First-principles data

We ran r2SCAN on the (001) surface of Hf2TiPt3Zn3 (space group Cmcm) and found that its γ_surf is 1.7 J m⁻².